Simulation summary

RhSi(100) [P213] grown on Sr3SiO(010) [Pnma] | r²SCAN+rVV10 | shortest distance across 1.70 Å | interface dipole 2.42 eV
I4/mmm MoSi2(001) on Imm2 SrSi6N8(100) | r²SCAN+rVV10 | shortest distance across 1.75 Å | interface dipole 0.03 eV
PrMg(100) [Pm-3m] grown on ZnGa2Te4(100) [I-4] | r²SCAN+rVV10 | shortest distance across 2.72 Å | interface dipole -2.20 eV
BaPd(010) [Cmcm] grown on NiSi3P4(101) [I-42m] | r²SCAN+rVV10 | shortest distance across 2.35 Å | interface dipole -3.29 eV